With rev-vdW-DF2//r²SCAN+rVV10, we obtain for the reaction As (adatom) + Ge (top layer) → As (top layer) + Ge (adatom) (an adatom's exchange into the top layer) on clean Ge(001)-(2×1) (surface supercell of 2.56 nm²) (remark: not checked against measurements) a reaction energy (negative = exothermic) of -0.07 eV and a ΔEr to the product at the lowest-energy site found of -0.30 eV.
Calculations on Cu_Ta in TaSi₂(101̄2) (Si-terminated, site depth 1.2 Å) with BEEF-vdW on rescaled rev-vdW-DF2 geometries (remark: the same calculation in rev-vdW-DF2 missed its lab check on pure metals) yield a substitutional formation energy E_form (Cu supplied by solid copper, Ta removed to solid tantalum) of 1.69 eV and a solute segregation energy (zero at the corresponding site 4.2 Å deep, negative where this site is more stable) of -1.70 eV.
With r²SCAN ΔSCF on r²SCAN+rVV10 geometries, we obtain for a surface F atom (bonded to 2 Al; 2.4 Å below the adsorbate-free surface's top heavy atom) beside intact adsorbed BCl3 on amorphous Al₂O₃ surface with F at an areal density of 7.2 atoms/nm² (adsorbed at an areal density of 0.90/nm²) (remark: its lab check passed, but had no case like this; one small patch, and a learned potential made the glass; the surface is metastable, as it has a lower form; partly dissociated, with a bond stretched by over 18%; at best metastable, as a reacted form is lower; a bond of the surface opens) a F 1s binding energy (referenced to the vacuum level of the adsorbate-free surface, calibrated to one measured line) of 693.08 eV.
Calculations on an O atom (bonded to 2 In, 1 Ga and 1 Zn at 1.90 to 2.31 Å) in amorphous 3:1:2 indium-gallium-zinc oxide (sample 5, generated by quenching, no defect introduced) with HSE06 on r²SCAN geometries (remark: such values missed their lab check; a learned potential made the glass) yield an oxygen-17 quadrupolar coupling C_Q of -3.26 MHz.
With RPBE//rev-vdW-DF2, we obtain for the reaction PtCl2(CO)2* + SiH3* → PtCl(CO)2* + SiH3Cl* on Si-terminated PtSi(011) (axes b < a < c) (remark: a pose with a barely broken bond is lower; the barrier may be far too high, as the path may not begin at the reactant's lowest pose; further bonds break past the saddle; the top lies below the separated reactants or products) an activation barrier from reactants adsorbed at infinite separation of -0.08 eV.
Calculations on Si on Hf's site in a stack of amorphous HfO2 between W(110) electrodes with 6.2 more O per nm² (3.2 Å from the electrode's outer plane at interface 1, in the amorphous HfO2, at a site bonded to 7 O, 8.8×10¹³ per cm²) with PBEsol (remark: one site in one model; includes a wider rearrangement of the stack; not checked against measurements) yield a formation energy with electrons exchanged at the electrode Fermi level and atoms exchanged with silicon and hcp hafnium of 3.02 eV.
Calculations on Na incorporated on the Ge sublattice (Na_Ge) in ordered Ge₀.₂₅Si₀.₇₅ in P4̄m2 (ordered alloy) with r2SCAN yield a Na–Si nearest-neighbour bond length for charge +1 of 2.68 Å, an off-center distance of the Na dopant, charge state +1 of 0.78 Å, a Na–Si nearest-neighbour bond length for charge 0 of 2.76 Å and an off-center distance of the Na dopant, charge state 0 of 1.02 Å.
With r²SCAN with HSE06 band edges, we obtain for a W interstitial (Wᵢ) in ferroelectric LiTaO₃ (remark: a lower state may be missing; spin-orbit coupling matters here, and is left out; less sure for a partly filled d or f shell; an unsure finite-size correction; the host's gap is unsure; the guest may have taken a host atom's site) a charge-state transition level (6+/5+) referenced to the VBM of 3.07 eV, a charge-state transition level (6+/5+) under the CBM of 2.37 eV, a charge-state transition level (5+/4+) referenced to the VBM of 3.40 eV, a charge-state transition level (5+/4+) under the CBM of 2.04 eV, a charge-state transition level (4+/3+) referenced to the VBM of 3.69 eV and a charge-state transition level (4+/3+) under the CBM of 1.75 eV.
With r2SCAN, we obtain for Ru substituting for Mo at the (112)[1-10] symmetric tilt grain boundary in C11b MoSi2 (most stable site, one solute atom per 0.82 nm²) a shortest Ru–Si interatomic distance involving the solute of 2.43 Å, a shortest Ru–Mo interatomic distance involving the solute of 3.08 Å, a q_Bader of the Ru solute of -0.74 e and a V_Vor(Ru solute) of 14.4 Å³.
With r²SCAN with HSE06 band edges, we obtain for interstitial Ru in zinc-blende BP in F-43m (remark: a lower state may be missing; such peaks were too low in GaN) a free-to-bound emission peak (radiative electron capture, initial q = +1) of 0.94 eV.
With HSE06, we obtain for an arsenic–indium divacancy (Va_As–Va_In) in CuAu-I ordered In₀.₅Ga₀.₅As in P4̄m2 (ordered phase of the alloy, minimum-energy defect configuration at each q) (remark: not checked against measurements) a relaxation volume in charge state +1 with the Fermi level at the valence band maximum of -4.4 Å³, a relaxation volume for q = +1, EF at the CBM of 12.2 Å³, a dE_f/dε_∥ ((001) biaxial strain, tension positive, charge state +1, EF = E_VBM) of 48 meV/%, a strain coefficient of the formation energy (tension positive) for uniaxial loading along [100] of the tetragonal cell with free lateral relaxation, most negative or least positive over orientations, charge +1, Fermi level at EV of 19 meV/% and a maximum strain derivative of the defect formation energy over orientations, uniaxial tension along [100] of the tetragonal cell, charge state +1, Fermi level at the VBM of 28 meV/%.
Calculations on an In atom (bonded to 5 O; to 6 O without the defect; 2.83 Å from the defect) at interstitial H (charge -1; as a hydroxyl; nearest metals Zn at 2.7 Å, In at 2.8 Å, In at 2.8 Å, In at 2.8 Å and Zn at 2.9 Å) in amorphous 5:1:3 indium-gallium-zinc oxide with r2SCAN (remark: not checked against measurements; a learned potential made the glass; it may ionize in a larger cell; metals trap two of the electrons, and in HSE06 such forms are almost never as stable as charge +1; includes a lasting rearrangement of the glass; without the cell's charged background, about 0.2 eV higher per unit of positive charge; with the core hole its sign may differ) yield an initial-state In 1s core-level binding energy shift relative to the In average in the defect-free film of 0.18 eV and a defect-induced initial-state shift in the In 1s binding energy of the same atom of 0.08 eV.
Calculations on a polar tetragonal (P4mm) BaTiO₃(001) slab between the (001) faces of two short-circuited chromium electrodes (16 cation planes thick, ending in TiO2 below and BaO above, bcc Cr strained to fit the film, single domain, polarized away from the top interface, reached by spontaneous reversal from the opposite polarity, at the interface that the polarization points away from) with r²SCAN+rVV10 (remark: not checked against measurements) yield an interfacial separation (outermost film cations to first electrode plane) of 2.56 Å, a Δz_buckling (first electrode layer) of 0.40 Å, a Q_Bader/A of the electrode's nearer half of 2.02 e/nm², an average net Bader charge of the outermost O in the film of -1.25 e and a z(outermost O) − z(outermost cations) in the film (z pointing outward) of 0.61 Å.
With CCSD(T)//PBE0-D3(BJ), we obtain for the gas-phase reaction SiCl2(NH2Me) → SiCl2 + MeNH2 (remark: not checked against measurements) a bond strength as the dissociation enthalpy at T = 298 K of 106.5 kJ/mol.
With HSE06 (relaxed in HSE06), we obtain for an O vacancy occupied by a single H atom in a-Ga₂O₃ (site mean, EF set to the CBM, μ values = ½E(O₂) and ½E(H₂)) (remark: a learned potential made the glass; not checked against measurements) a ΔEf (charge +1) of 4.28 eV and a ΔEf (charge -1) of 4.30 eV.
With r²SCAN+rVV10, we obtain for the reaction O-H* + AlMe3 → O-AlMe2* + CH4 (first ligand exchange) on Si(100)-2×1 surface with one OH and one H per dimer and all OH groups aligned on one side of the row (simulation cell of area 1.18 nm²) an out-of-plane dipole moment change per cell from the starting surface to the transition state (outward positive) of -0.06 e Å, a q_Hirshfeld(reacting H) at the TS of 0.10 e, a q_Hirshfeld(reacting Al) at the TS of 0.47 e, a q_Hirshfeld(reacting C) at the TS of -0.23 e and a change in outward dipole moment per cell from the pre-reaction to the post-reaction surface (any gaseous product removed) of -0.22 e Å.
Calculations on F interstitial in amorphous In-Ga-Zn-O (In:Ga:Zn = 1:1:4) (site-averaged, EF at the CBM, relative to ½F₂) with HISS (remark: a learned potential made the glass; not checked against measurements) yield a ΔEf (charge -1) of -3.74 eV.
With PBE0-D3(BJ)//ωB97X-D3(BJ), we obtain for dissociative ionization of gaseous SeOF into SeF + O⁺ + 2 e⁻ by electron impact (remark: not checked against measurements) a thermochemical threshold Eth(0 K) of 18.18 eV.
Calculations on the aqueous cleavage of the Si-O bond of Si(CH(CH3)2)(OH)2-OSiH3 (a cluster model of a low-k film or a silane's monolayer) by acid hydrolysis with H3O⁺ (extra explicit waters: 3, etchant: 1 M, mechanism: associative) with ωB97M-V/SMD//B3LYP-D4 (remark: this method missed its lab check; the change with temperature is unreliable; probably too high, as the hydronium must stay beside the bond) yield a Δ‡G at 80 °C (greatest increase from the reactants or any preceding local minimum) of 106.1 kJ/mol, a log10 of the per-bond transition state theory rate in s⁻¹ at 80 °C in 1 M etchant of -2.8, a Δ‡G at 160 °C (greatest increase from the reactants or any preceding local minimum) of 123.2 kJ/mol and a log10 of the per-bond transition state theory rate in s⁻¹ at 160 °C in 1 M etchant of -1.9.
Calculations on the aqueous cleavage of the Sn-O bond of Sn(OH)3-OSi(OH)3 (a cluster model of a silicate of Sn) by water (3 extra explicit H2O, pure water, hydrolysis reaction) with ωB97M-V/C-PCM//B3LYP-D4 (remark: this method missed its lab check; rough, as its top isn't a saddle; the metal has fewer neighbors than in many solids, so may react far more easily than its film; the metal may hold too few waters; ωB97M-V's barriers on metals are below measured ones; forms with a further bridge, which can be much lower, were left out) yield a Δ‡G at 25 °C (greatest increase from the reactants or any preceding local minimum) of 51.8 kJ/mol and a log10 of the per-bond transition state theory rate in s⁻¹ at 25 °C in pure H2O of 3.7.
Calculations on the Mg-Si pair (Mg_Zn–Si_Ga) in InGaZnO₄ in P2/m (row-ordered Ga/Zn, charge state +1) with r2SCAN yield a net Bader charge of one zinc atom located 2.8 Å from the centre of the defect of 1.34 e, a net Bader charge of one gallium atom located 2.8 Å from the centre of the defect of 1.93 e, a net Bader charge of one oxygen atom located 3.0 Å from the centre of the defect of -1.29 e, a net Bader charge of one oxygen atom located 3.1 Å from the centre of the defect of -1.49 e, a net Bader charge of one oxygen atom located 3.5 Å from the centre of the defect of -1.37 e and an O Bader charge (mean of 2 atoms, 3.6 Å from defect centre) of -1.29 e.
With HSE06, we obtain for an O vacancy near the interface of SiO2 on Si3N4 (0.2 Å into the amorphous Si3N4 from interface 1) (remark: one site in one model; the carrier is trapped on other atoms nearby; this method missed its lab check) a 0/-1 CTL referenced to the VBM of amorphous Si₃N₄ of 3.44 eV.
With r²SCAN+rVV10, we obtain for ZrO₂:(La,Cl) in the polar Pca2₁ phase, 3.12% cation-site La and 1.56% anion-site Cl (fully relaxed Zr₃₁LaO₆₃Cl supercell, one special quasi-random structure) (remark: not checked against measurements) a lattice constant a of 5.303 Å, a unit-cell parameter b of 5.099 Å and a c-axis length of 5.113 Å.
With r²SCAN+rVV10, we obtain for a full inhibitor layer of thiophene (bound by thiophene → C4H4S*) on bare W(110) (1.48 nm² cell, 2.7 molecules per nm²) a mean C-W bond length to the surface of 2.32 Å, a mean S-W bond length to the surface of 2.50 Å, a mean Bader (QTAIM) charge of a molecule's largest adsorbed fragment of -1.85 e and an inhibitor-induced change in the dipole moment of the cell, relative to the uninhibited surface, positive if its positive end points away from the surface of 1.16 e Å.
With PBE0-D3(BJ), we obtain for the gas-phase reaction IrCp(CO)2 → IrCp(CO) + CO (remark: not checked against measurements; a ground state's spin is unsure) a bond strength as the dissociation enthalpy at T = 298 K of 298.5 kJ/mol and a ΔS_rxn at 298 K and 1 bar of 167 J/(mol K).
With HSE06, we obtain for As on C's site in 4H-SiC in P63mc (4H polytype, hexagonal (h) C site, charge +1) a minimum principal value of the onsite force-constant tensor Φii of the arsenic atom of 27.0 eV/Å², an on-site IFC of As (intermediate axis) of 27.3 eV/Å² and a maximum principal value of the onsite force-constant tensor Φii of the arsenic atom of 27.3 eV/Å².
Calculations on the O-O pair (O_N–Oᵢ) in beta-Si₃N₄ (charge 0, spin 1/2, on the N site with 3 Si at a mean 1.73 Å, about Cs symmetry, nucleus: Si with 1 O at 1.64 Å and 3 N at 1.71 to 1.73 Å, part of the defect, 1.64 Å from the atom with the most spin) with HSE06 (remark: the isotropic part lacks core polarization) yield a ²⁹Si isotropic hyperfine coupling constant of 20.1 MHz and a b(²⁹Si) (A∥ = a + 2b) of -0.67 MHz.
Calculations on an O atom (bonded to H and C; donating an H bond to O) of intact adsorbed acetic acid on SiO₂ (amorphous, dried, strained and exposed Si, free OH: 1.4/nm²) (adsorbed at an areal density of 0.69/nm²) with PBEsol ΔSCF on r²SCAN+rVV10 geometries (remark: not checked against measurements; one small patch, and a learned potential made the glass; the surface is metastable, as it has a lower form; at best metastable, as a reacted form is lower) yield a change in oxygen 1s binding energy from that of oxygen bonded to hydrogen and carbon in AcOH vapor of 0.13 eV.
With r²SCAN+rVV10, we obtain for an Al adatom on Al(111) (remark: this method missed its lab check on barriers) an Ea for hopping along the fast-diffusion direction of 0.049 eV.
With ωB97M-V//ωB97X-D3(BJ), we obtain for ion-pair production in the gas phase (e + SiBr₂I₂ → SiBrI₂⁺ + Br⁻ + e) (remark: not checked against measurements) a thermochemical threshold Eth(0 K) of 7.70 eV.
Calculations on an isolated pair of neutral He and Ir atoms (lowest electronic state found, relative to the separate atoms) with scalar-relativistic MP2 (remark: not checked against measurements) yield an E_int at R = 0.1 Å of 9429.2 eV, an E_int at R = 0.125 Å of 6431.6 eV, an E_int at R = 0.15 Å of 4581.9 eV, an E_int at R = 0.2 Å of 2532.1 eV, an E_int at R = 0.25 Å of 1540.5 eV and an E_int at R = 0.3 Å of 1009.3 eV.
Calculations on Mo(C₆H₆)₂(ads) on NH-precovered Mo(110) with a NH areal density of 4.6 × 10^14 cm⁻² (A = 1.75 nm²) with r²SCAN+rVV10//rev-vdW-DF2 (remark: the same calculation in rev-vdW-DF2 missed its lab check on clean surfaces) yield an energy of adsorption (negative = exothermic) of -1.64 eV and a change in adsorbate binding energy from the clean surface (positive = weakened, negative = strengthened) of 0.64 eV.